With time-dependent LDA, we obtain for orthorhombic MoRhSi [Pnma, #62] a main peak position of the TDDFT energy-loss function of 24.0 eV.